[r²SCAN] Au₄GaGe (P2/m): unscreened Drude plasma energy = 6.47 eV, unscreened plasma energy (minimum over polarisation directions) = 5.88 eV, first (lowest) plasmon energy = 10.30 eV, LSPR quality factor −ε′/ε″ (λ = 633 nm) = 0.77, opaque-surface solar absorptance α_sol = 25 %, visible light transmission (VLT) through a 10 nm film = 21 %
[r²SCAN] BaIn₂Sn (P2₁/m): unscreened Drude plasma energy = 2.83 eV, unscreened plasma energy (minimum over polarisation directions) = 1.63 eV, first (lowest) plasmon energy = 10.45 eV, opaque-surface solar absorptance α_sol = 44 %, visible light transmission (VLT) through a 10 nm film = 20 %, spectral width of the hyperbolic regime = 0.00 eV